Computed values

PBEsol (partly with r2SCAN force constants) + T-matrix gives a Fe interstitial defect (Fe_i) in beta-silicon nitride (charge state +1, 3 unpaired electrons) (remark: not checked against measurements; the defect's scattering is probably a little low; a charged defect's resonance can depend on the cell's size; leaves out scattering by the defect's spin or reorientation; this method makes the pure crystal's conductivity far too high) a lowest phonon resonance frequency (sharp or broad resonance) in the scattering phase shifts of 3.6 THz.
r2SCAN ΔSCF on HSE06 geometries predicts that an added O atom (bonded to 1 H at 0.96 Å and 1 Si at 1.66 Å with an angle of 117°; 0.8 Å into the amorphous SiO2 from the Si0.75Ge0.25/SiO2 interface at the channel's lower face) at a Si dangling bond (backed by two Ge and one Si) with added OH (charge 0; 0.3 Å into the amorphous SiO2 from the Si0.75Ge0.25/SiO2 interface at the channel's lower face) in a stack of HfO2/SiO2 on Si0.75Ge0.25(001) strained to Si (remark: atoms' shifts narrowly missed their lab check; one small model of the interface; the alloy is an ordered stand-in) has an O 1s core-level shift (CLS) referenced to the mean binding energy within the a-SiO2 on the channel's upper side in the absence of the defect of -0.23 eV.
rev-vdW-DF2 gives the decomposition of SiH2Cl2* to SiH2Cl* + Cl* over silicon-terminated CoSi2(111) with preadsorbed cobalt (5.4 atoms/nm²) (slab area 1.12 × 10⁻¹⁴ cm² per cell) (remark: the barrier may be far too high, as the path may not begin at the reactant's lowest pose; the program warned about an electronic state) a TS Cl···Si distance (bond cleavage) of 2.15 Å, an imaginary frequency of the transition state (magnitude, rigid slab) of 99 1/cm, a total net Bader charge of the adsorbed species in the TS geometry of -0.18 e and a change in forward activation energy on including zero-point energy of 0.07 eV.
rev-vdW-DF2 predicts that the sublimation 1/3 Ag3(C5BrF6N2)3(s) → AgBrC5F6N2(g) (C5BrF6N2 has SMILES FC(F)(F)c1n[n-]c(C(F)(F)F)c1Br) (molecular crystal of Pbca symmetry, primitive cell containing 8 formula units) (remark: this method missed its lab check on differences between like compounds; this functional's sublimation energies depend on the pseudopotentials) has an energy of sublimation in the static-lattice approximation of 255.0 kJ mol⁻¹ and a latent heat of sublimation at 298 K, estimated by subtracting 2RT from the static energy of 250.0 kJ mol⁻¹.
LAK on r2SCAN geometries gives a Ga atom (bonded to 4 O; 3.92 Å from the defect) at interstitial H (charge -1; as a hydroxyl; nearest metals Zn at 2.7 Å, In at 2.7 Å, In at 3.1 Å, Zn at 3.2 Å and Ga at 3.3 Å) in amorphous oxide with a metal composition of In:Ga:Zn = 1:4:1 (remark: such values missed their lab check; a learned potential made the glass; metals trap two of the electrons, and in HSE06 such forms are almost never as stable as charge +1) a ⁷¹Ga quadrupole coupling C_Q (eQV_zz/h) of 12.9 MHz.
LAK with a full core hole on r2SCAN geometries predicts that an O atom (neighbours In at 2.09 Å (which has 5 O), In at 2.14 Å (4 O), In at 2.21 Å (5 O), In at 2.21 Å (6 O)) in amorphous InGaZnO4 of low density (5.53 g/cm³) (defect-free, quenched sample 7, 1 eV broadening, energy scale calibrated to ZnO's measured peak) (remark: such values missed their lab check; a learned potential made the glass) has an O K-edge onset energy (σ = 0.25 Mb) of 531.82 eV, a center of gravity of the O K-edge absorption from 528 to 548 eV of 538.29 eV, an energy of the 1st of 3 peaks in the oxygen K-edge X-ray absorption spectrum of 534.0 eV, an E_peak (O K-edge XAS, 2nd of 3 peaks) of 537.1 eV and a hν at O K-edge XAS peak 3 of 3 of 540.7 eV.
r2SCAN+rVV10 gives the band of the bend of CH bonded to two C and two Mo (mixed with the bend of CH bonded to two C and Mo; C-C stretch of CH bonded to two C and Mo; the 4th highest in wavenumber of 7 such; 2 modes per cell) at the reacting site before the step C5H5* → C5H4* + H* (earlier: Cp is adsorbed alone) on bare (110)-oriented Mo (computational cell 1.1 nm² in area) (remark: such values missed their lab check in r2SCAN+rVV10) an intensity-weighted centroid of the harmonic frequencies of 1032 1/cm.
r2SCAN+rVV10 predicts that layered hexagonal phase of AlN containing calcium at 8.33% and titanium at 8.33% of the cation sites, constrained to stay flat (epitaxial constraint: wurtzite-phase (0001), biaxial strain -3%, single quasirandom configuration, Al40Ca4Ti4N48) (remark: not checked against measurements) has a total energy relative to the wurtzite-structure film of 613.6 meV per formula unit.
DFT-HSE06 gives a complex of W incorporated on the Hf sublattice and La incorporated on the Zr sublattice (W_Hf–La_Zr) in ordered Hf0.5Zr0.5O2 (Pc) (polar orthorhombic phase, Hf and Zr in alternate (001) planes, charge 0, spin 1/2, about C1 symmetry, nucleus: Zr with 7 O at 2.03 to 2.26 Å, 3.48 Å from the atom with the most spin) (remark: hardly checked against measurements for such a metal; the isotropic part lacks core polarization) a ⁹¹Zr anisotropic hyperfine coupling constant b (A∥ = a + 2b) of -0.43 MHz.
HSE06 on r2SCAN geometries predicts that an O atom (of a hydroxyl; neighbours Zn at 1.94 Å (which has 4 O), In at 2.06 Å (5 O); H at 0.987 Å; 0.99 Å from the defect) at interstitial H (charge +1; as a hydroxyl; nearest metals Zn at 2.5 Å, In at 2.7 Å, Zn at 2.7 Å, In at 2.8 Å and In at 3.5 Å) in amorphous oxide with a metal composition of In:Ga:Zn = 2:1:2 (remark: such values missed their lab check; a learned potential made the glass; includes a lasting rearrangement of the glass) has a C_Q (e²qQ/h) of ¹⁷O of 7.07 MHz and a quadrupolar asymmetry of 0.61.
DFT-r2SCAN gives a complex of a C antisite on the Si site and a C antisite on the Si site (C_Si–C_Si) in 4H-silicon carbide (4H polytype, charge +1, C1 symmetry, local vibrational mode: the 4th highest of 5, in a phonon gap) (remark: its lab check passed, but had no case like this) a change in harmonic wavenumber when both of the defect's carbon-12 atoms are replaced by carbon-13 of -3.6 1/cm.
DD-r2SCAN gives In on Ge's site next to In on Ge's site in diamond-cubic Ge (Fd-3m) (net spin 1 μB at charge -1 and 0 μB at charge -2) (remark: the pair isn't bound at some charges; such barriers missed their lab check, and real ones can be far lower) a classical barrier to electron trapping by the defect in charge state -1, from configuration-coordinate curves of 0.00 eV, a Marcus activation energy for electron capture by the defect in charge state -1 of 0.00 eV and a Marcus-theory energy barrier to hole capture, initial charge -2 of 0.34 eV.
rev-vdW-DF2//r2SCAN+rVV10 gives the ligand transfer F* + BBr3 → Br* + BFBr2, which hands Br to a top La atom (originally bonded to 9 F) on LaF3(0001) slab (periodic surface cell, 1.33 nm² in area) (remark: r2SCAN+rVV10 missed its lab check on barriers; a lower path may exist) an activation energy E_a, referenced to the adsorbed state of 0.60 eV, a transition-state energy relative to the separated reactants of -0.57 eV and a reverse activation barrier relative to the adsorbed products of 1.24 eV.
PBEsol on HSE06 geometries gives a complex of a Cr interstitial defect and Ga at a substitutional site (Cr_i–Ga_Si) in diamond cubic silicon (charge +1, spin 2, about Cs symmetry, nucleus: Ga with 4 Si at 2.33 to 2.54 Å and 1 Cr at 2.46 Å, part of the defect, 2.46 Å from the atom with the most spin) a site spin magnetisation (Voronoi-cell integration) of 0.020 electrons.
transition-state theory on HSE06//r2SCAN+rVV10 gives single-atom Ta on H-saturated diamond(111) (one H per top-layer C) (remark: the same calculation in r2SCAN+rVV10 missed its lab check on barriers; the prefactor is assumed, and may be tenfold off; only a scale, as the barrier is under 3 kT) an adatom hop rate per path along the easy diffusion direction at 25 °C of 1.9e+12 s⁻¹, an adatom hop rate per path along the easy diffusion direction at 100 °C of 3.1e+12 s⁻¹, an adatom hop rate per path along the easy diffusion direction at 250 °C of 5.6e+12 s⁻¹ and an adatom hop rate per path along the easy diffusion direction at 400 °C of 8.4e+12 s⁻¹.
r2SCAN on HSE06 geometries predicts that a complex of an O vacancy and W incorporated on the Hf sublattice (V_O–W_Hf) in monoclinic hafnium oxide (P2_1/c) (charge +1, spin 1/2, on the O site with 4 Hf at a mean 2.20 Å, about C1 symmetry, nucleus: Hf with 7 O at 2.03 to 2.25 Å, 3.34 Å from the atom with the most spin) has a site spin magnetisation (Voronoi-cell integration) of 0.002 electrons.